Simulation summary

| formula | system | method | remark | log10 of the Eyring rate constant per bond (s⁻¹) at 80 °C and 1 M preassociated etchant |
|---|---|---|---|---|
| HF2⁻-mediated Si–O bond breaking with NH4⁺ participation in the SiO2 model compound Si(OH)2F-OSi(OH)3 in water | associative mechanism, 3 additional explicit waters, preformed etchant complex at 1 mol/L | ωB97M-V/C-PCM//B3LYP-D4 | this method missed its lab check; the change with temperature is unreliable | 4.7 |